Simulation summary

## monoclinic Ga$_{2}$O$_{3}$, substitutional As impurity at the O site (AsO), threefold (two tetrahedral Ga neighbors) O site, charge +1, no free-carrier scattering, 1e20 defects/cm³, 300 K, relaxation-time approximation
r2SCAN + T-matrix and Boltzmann transport results
remark: this method missed its lab check on dopants that give free carriers; the defect's scattering is probably a little low
phonon frequency (below which 50% of the heat is carried): 1.9 THz
phonon mean free path (below which 50% of the heat is carried): 76 nm

## amorphous In-Ga-Zn-O (In:Ga:Zn = 1:3:6), O atom (bonded to 1 Ga and 2 Zn; to 1 Ga and 3 Zn without the defect; 3.52 Å from the defect) at an O vacancy holding two H (charge +2; as one H on metal and a hydroxyl; the missing O was bonded to 1 Ga and 3 Zn; nearest metals Ga at 1.7 Å, Zn at 2.0 Å, Zn at 2.1 Å, Zn at 2.4 Å and Ga at 3.3 Å)
HSE06 on r2SCAN geometries results
remark: such values missed their lab check; a learned potential made the glass; includes a lasting rearrangement of the glass
quadrupole coupling C_Q of ¹⁷O: 4.69 MHz

## SiClN(C(CH$_{3}$)(NCH$_{3}$))(CH$_{3}$) on Ni/Si-terminated NiSi(111)
r2SCAN+rVV10//rev-vdW-DF2 results
remark: the same calculation in rev-vdW-DF2 missed its lab check; some starts fell apart, so it may be short-lived
formation energy (against CH4(g), NH3(g), SiH4(g), HCl(g) and H2(g)): 1.64 eV

## 4-formula-unit SrTiO$_{3}$ perovskite supercell with 3 Ba substituted for Sr, lowest arrangement found, stress-free, space group Pm, pseudocubic axes a ≤ b ≤ c, single domain at 0 K and fixed strain
LDA results
remark: the same calculation in r2SCAN+rVV10 missed its lab check; a lower form of the perovskite cell exists; functionals disagree over twofold along one direction; the cell is polar, so this may be a frozen ferroelectric's response; omits the quantum motion that keeps real SrTiO3 non-polar
lowest principal static permittivity: 78.9
middle principal static permittivity: 149
highest principal static permittivity: 243

## gas-phase ligand exchange Pt(MeCp)(CH3)3 + AlCl3 → Pt(CH3)3Cl + Al(MeCp)Cl2
transition-state theory with Eckart tunneling on PW6B95-D3(BJ)//ωB97X-D3(BJ) results
remark: not checked against measurements; in ωB97M-V at 300 °C it's limited by the products' separation, so only an upper bound; overstated, as the saddle lies below the reactants
log10 of the rate constant in cm³ molecule⁻¹ s⁻¹ (100 °C, high-pressure limit): -20.1
log10 of the rate constant in cm³ molecule⁻¹ s⁻¹ (200 °C, high-pressure limit): -17.6
log10 of the rate constant in cm³ molecule⁻¹ s⁻¹ (300 °C, high-pressure limit): -16.0
log10 of the rate constant in cm³ molecule⁻¹ s⁻¹ (400 °C, high-pressure limit): -14.9

## dissociation of adsorbed SiHCl$_{3}$ into adsorbed SiHCl$_{2}$ and an adsorbed Cl atom on Si-terminated MnP-type RhSi(011) (axes b < a < c)
r2SCAN+rVV10//rev-vdW-DF2 results
remark: the same calculation in rev-vdW-DF2 missed its lab check; the path may rise further; only an estimate, as no saddle converged
activation barrier from the adsorbed reactant: 0.19 eV
energy of the transition state relative to the gas-phase reactant: -0.36 eV

## a single Cu adatom on two layers of pseudomorphic Co on Cu(100)
RPBE results
remark: not checked against measurements; the added element's arrangement is assumed
hopping diffusion barrier in the easiest direction: 0.406 eV
barrier for exchange with a surface atom: 0.978 eV

## monoclinic ZrO$_{2}$ in P2$_{1}$/c, substitutional In impurity at the Zr site (InZr), net spin 2 μB at charge +1 and 1 μB at charge 0
DD-r2SCAN results
remark: the same atoms are lower as another defect; such values missed their lab check
vertical emission energy if radiative (electron capture at charge +1): 3.90 eV

## gaseous OsO2F2, name: difluorodioxoosmium
binary-encounter-Bethe (BEB) theory on Hartree-Fock orbitals with an ωB97M-V threshold results
remark: not checked against measurements; Hartree-Fock's electronic state may differ from DFT's
total electron-impact ionization cross section at 100 eV: 7.96 Å²
total electron-impact ionization cross section at 200 eV: 7.30 Å²
total electron-impact ionization cross section at 500 eV: 4.82 Å²
total electron-impact ionization cross section at 1000 eV: 3.06 Å²

## amorphous Ta2O5 with 4.7 OH per nm², carrying the product of O-H* + Ru(dmbd)(CO)3 → O-Ru(CO)3(dmbd·H)*, H2 adsorbed, 1.27 nm² cell
transition-state theory on HSE06-D3(BJ)//r2SCAN+rVV10 results
remark: not checked against measurements; one patch of a glass that a learned potential made; the precursor's own reaction is doubtful; the slab has a lower form
Arrhenius activation energy of molecular desorption (250 °C): 0.05 eV
log10 of the rate constant of molecular desorption in s⁻¹ (150 °C): 12.1
log10 of the rate constant of molecular desorption in s⁻¹ (250 °C): 12.2
log10 of the rate constant of molecular desorption in s⁻¹ (350 °C): 12.2
log10 of the rate constant of molecular desorption in s⁻¹ (450 °C): 12.3

## Br⁻ production by DEA to gas-phase SeBr$_{2}$ with SeBr as the neutral fragment
B2GP-PLYP-D3(BJ)//ωB97X-D3(BJ) results
remark: not checked against measurements
thermochemical threshold energy at 0 K: -1.28 eV

## a regular Si-N bond near the interface of nitrided SiO2 on 4H-SiC(11-20), 0.8 Å into the 4H-SiC from interface 1, total charge 0, reaction: among the atoms of Si-N + HF, a step that breaks F-H and forms Si-F and N-H
HSE results
remark: one path at one site in one model; not checked against measurements
energy of the initial state relative to the neutral site alone and HF in the gas: 0.18 eV
energy of the final state relative to the neutral site alone and HF in the gas: 0.67 eV